Computed values

At the HSE06 on r²SCAN geometries level, an In atom (bonded to 5 O; 3.85 Å from the defect) at an O vacancy (charge +2; the missing O was bonded to 2 In and 1 Ga; nearest metals Ga at 2.0 Å, In at 2.2 Å, In at 2.6 Å, In at 3.0 Å and Ga at 3.4 Å) in a-InGaO (In:Ga = 2:1) (remark: such values missed their lab check, which had only other elements; a learned potential made the glass) shows a quadrupole coupling C_Q of ¹¹⁵In of -124 MHz.